Calculated properties

With DFT (PBEsol), we obtain for Ta in fcc Rh at the Σ = 11 symmetric tilt boundary, GB plane (113), rotation axis [1-10] (A = 0.84 nm² per solute) (remark: only its sign in r2SCAN was checked against measurements) a free-surface minus interface segregation energy per solute atom (Rice-Wang, negative = embrittling), with the most stable site on either fracture surface of -0.05 eV. With r2SCAN meta-GGA, we obtain for Zn segregated at the Σ9 (114)[1-10] symmetric tilt grain boundary in bcc Mo (A = 0.84 nm² per solute) (remark: only its sign was checked against measurements) a Rice-Wang embrittlement energy per solute atom, signed negative for embrittlers and positive for cohesion enhancers, solute not redistributed after cleavage of -0.94 eV and a change in work of separation per unit area (solute left in its as-cleaved position) of -0.18 J/m2. Calculations on Mn at the Σ19 (331)[1-10] symmetric tilt grain boundary in fcc Cu (one solute atom per 1.11 nm²) with DFT (PBEsol) (remark: only its sign in r2SCAN was checked against measurements) yield a free-surface minus interface segregation energy per solute atom (Rice-Wang, negative = embrittling), with the most stable site on either fracture surface of 0.20 eV. With DFT (PBEsol), we obtain for Ru substitution for Si at the (110) TB in MnP-type NiSi (A = 0.68 nm² per solute) (remark: not checked against measurements; a lower, rearranged form isn't counted; the fracture surfaces are metastable) a Rice-Wang embrittlement energy per solute atom, signed negative for embrittlers and positive for cohesion enhancers, solute not redistributed after cleavage of -0.64 eV.